1. α-cristobalite SiO2(101) with 4.9 single silanols per nm², band of the O-H stretch of OH bonded to Zr (the highest in wavenumber of 3 such; one mode per cell) at the reacting site before the step Zr-O-H* + Hf(NMe2)4 → Zr-O-Hf(NMe2)3* + HNMe2 (earlier: ZrCl4 binds at O-H and loses Cl as HCl, then H2O replaces the grafted group's Cl with OH, releasing HCl (three times)), 1.6 nm² cell: rev-vdW-DF2 average length of the bonds undergoing the stretching vibration 0.965 Å